Compound & Symmetry & Case & Method & Remark & Result \\
\hline
PtAu & P4/mmm & - & PW91 & - & VRH shear modulus G 31.35 GPa; VRH Young's modulus 89.09 GPa; ν (Hill average) 0.421; longitudinal acoustic velocity (polycrystalline average) 3.447 km s⁻¹; transverse elastic wave velocity in the polycrystal 1.273 km s⁻¹; Debye temperature (elastic) 167.9 K \\
Pt$_{2}$Ni (0001) surface & P$\bar{3}$m1 & 6.5 Å thick & PBEsol & - & mean nearest-neighbour (NN) spacing 2.572 Å; z$_{max}$ − z$_{min}$ of the slab's atomic positions 4.084 Å; shortest interatomic distance 2.572 Å \\
Ga$_{2}$Se$_{3}$ & - & (010)-oriented film, ca. 12 Å thick, outermost selenium exchanged for tellurium & PBE & - & valence band maximum below the vacuum level 5.2 eV \\
ZrSnS4 & P2/m & sheet, 3 layers & r2SCAN+D3(BJ) & - & energy of cleavage 0.3 J m-2 \\
Hf$_{3}$ZrSeS$_{7}$ & - & 2D form & PBEsol & - & valence band maximum below the vacuum level 6.2 eV \\
Cs2Ga2TeS3 & P1 & - & PET-OMat-S+D3(BJ) (machine-learned potential) & - & VRH shear modulus G 7.73 GPa; VRH Young's modulus 19.95 GPa; highest phonon frequency at q = 0 for the cell used in the calculation 365.1 1/cm; enthalpy of mixing ΔH$_{mix}$ from the C2/c end members CsGaS$_{2}$ and CsGaTe$_{2}$ 5.360 meV atom⁻¹; ν (Hill average) 0.290; longitudinal acoustic velocity (polycrystalline average) 2.578 km s⁻¹ \\
CaCl2 & Fm-3m & (111) surface, 11.5 Å film & SCAN & - & valence band maximum below the vacuum level 7.7 eV \\
MgCaCl$_{4}$ & P2/m & - & PBE+D3(BJ) & - & avg. interlayer spacing 5.747 Å \\
Sr$_{4}$Mg$_{2}$P$_{3}$Cl$_{3}$ & C2/m & - & HSE06 & - & calculated band gap 0.6 eV \\
Hf2ZrSe6 & C2/m & - & HSE06@PBE & - & calculated band gap 1.0 eV \\
LaY (11$\bar{2}$0) surface & R3m & 3.7 Å thick & rev-vdW-DF2 & doubtful: it includes the strain energy of another functional's geometry & surface energy per unit area 1.1 J m-2 \\
ScHf$_{3}$ & P6$_{3}$/mmc & - & PBE & - & E$_{form}$ 0.0 eV/atom \\